a-SiO$_{2}$ (4.1 OH/nm²), tricarbonyl(trimethylenemethane)ruthenium adsorbed on a full inhibitor layer of butylphosphonic acid (bound by BuPO3H2 + OH* → PC4H10O3* + H2O; 3.4 per nm²), less one molecule per cell,, 1.45 nm² cell, gas at 10 Pa
functional: transition-state theory on r2SCAN+rVV10
remark: not checked against measurements; one patch of a glass that a learned potential made; the slab has a lower form; with estimated vibrations
log10 of the equilibrium fractional coverage of the molecular (non-dissociated) precursor state at 250 °C, ignoring its reactions: -7.7